{"compound": "Cl-exchanged α-quartz SiO₂(0001) (9.7 geminal silanols per nm², 6.3 OH→Cl exchanges per nm²)", "system": "one impact of a neutral 25 eV Ar atom, incident along the normal, aimed at a point 0.1 Å from the highest Si atom, on a line that passes 1.97 Å from Cl 2.7 Å above the top and 1.32 Å from H 1.7 Å above the top, slab at 0 K", "method": "r2SCAN molecular dynamics", "remark": "not checked against measurements; one trajectory, not a mean", "number of lost slab bonds between the atoms that remain, after relaxing": 0.00, "post-relaxation number of new bonds between the remaining slab atoms": 0.00}
{"compound": "rearranged form of bare β-Si3N4(0001)", "system": "one impact of a neutral 25 eV N atom, incident along the normal, aimed at a point 0.1 Å from the highest Si atom, on a line that passes 0.10 Å from Si 0.6 Å below the top and 1.66 Å from N at the top, slab at 0 K", "method": "r2SCAN molecular dynamics", "remark": "not checked against measurements; one trajectory, not a mean", "number of target bonds broken and not re-formed": 0.00}
{"compound": "Si0.5Ge0.5(100)-(2×1), with one Cl on each dimer atom", "system": "one impact of a neutral 15 eV Ar atom, incident along the normal, aimed at a point 0.1 Å from the middle of the widest gap between the top atoms, on a line that passes 1.85 Å from Ge 1.2 Å below the top and 0.23 Å from Ge 2.5 Å below the top, slab at 0 K", "method": "r2SCAN molecular dynamics", "remark": "not checked against measurements; one trajectory, not a mean", "number of target bonds broken and not re-formed": 0.00}
{"compound": "initially adsorbate-free p(2×2) asymmetric-dimer Si(100) slab with Cl added at an areal density of 10.2 nm⁻²", "system": "one impact of a neutral 15 eV Ar atom, incident along the normal, aimed at a point 0.1 Å from the middle of the widest gap between the top atoms, on a line that passes 0.29 Å from Cl 1.1 Å below the top and 0.60 Å from Si 3.0 Å below the top, slab at 0 K", "method": "r2SCAN molecular dynamics", "remark": "not checked against measurements; one trajectory, not a mean", "number of lost slab bonds between the atoms that remain, after relaxing": 2, "post-relaxation number of new bonds between the remaining slab atoms": 2}